Computed values

According to r2SCAN+rVV10, a top Zr atom (originally bonded to 6 F) carrying 3 Cl (the surface has 3 F fewer) on (100) surface of β-ZrF4 (surface unit cell of 1.54 nm²) (remark: a state may be metastable) has a Bader atomic charge of Zr of 2.66 e, a total ligand charge by Bader partitioning of -1.81 e, a Zr atom outward displacement of 0.09 angstrom, a shortest Zr-surface bond distance, d_min of 2.10 angstrom and a remaining surface coordination of the Zr atom, ligands excluded of 4.
According to HSE06-D3(BJ)//r2SCAN+rVV10, the reaction O-Hf(NEtMe)2(OH)* + H2O → O-Hf(NEtMe)(OH)2* + HNEtMe (co-reactant's ligand exchange; following O-H* + Hf(NEtMe)4 → O-Hf(NEtMe)3* + HNEtMe and then O-Hf(NEtMe)3* + H2O → O-Hf(NEtMe)2(OH)* + HNEtMe; the grafted Hf is bonded to one O and one OH of the surface) on α-cristobalite SiO2(101) terminated by 4.9 non-geminal single silanol groups per nm² (surface cell area 1.63 nm²) (remark: not checked against measurements) has an adsorption energy prior to reaction, negative for binding of -0.83 eV, a ΔE_rxn from the separated reactants to the separated products of -0.30 eV, an energy of the separated products relative to the separated reactants, at the best site found of -0.57 eV, an E(adsorbed products) − E(separated reactants), before desorption of -0.98 eV and an energy cost of desorbing the gaseous product from the surface of 0.68 eV.
According to ωB97M-V//ωB97X-D3(BJ), the gas-phase dissociative electron attachment e⁻ + Pd(PMe3) → Pd⁻ + PMe3 (remark: not checked against measurements) has a thermochemical threshold at 0 K of 1.53 eV.
At the HSE06 on r2SCAN geometries level, an O atom (bonded to 1 In and 2 Ga at 1.85 to 2.23 Å) in underdense amorphous InGaZnO4 of density 4.75 g/cm³ (quenched sample no. 7, free of defects) (remark: such values missed their lab check; a learned potential made the glass) shows a C_Q (e²qQ/h) of ¹⁷O of 5.12 MHz.